Calculated properties

When a surface Ir atom (bonded to 9 Ir, and to C and Ni of the adsorbate; 0.2 Å above the adsorbate-free surface's top heavy atom; one of 2 alike) beside the adsorbed product of the step Ni(CO)4 → Ni(CO)3* + CO* on bare Ir(111) slab (coverage 0.98 × 10¹⁴ cm⁻²) is calculated with r2SCAN ΔSCF on r2SCAN+rVV10 geometries (remark: its lab check passed, but had no case like this; the product may have lower forms), the Ir 4f7/2 core-level binding energy relative to E_F (calibrated against one experimental peak) is 60.86 eV, the iridium 4f7/2 core-electron binding energy shift (ΔCEBE) from the same level in the substrate is 0.05 eV, the initial-state contribution to the substrate-referenced iridium 4f7/2 binding-energy shift is -0.18 eV and the ΔBE_final(Ir 4f7/2) vs. substrate peak is 0.23 eV.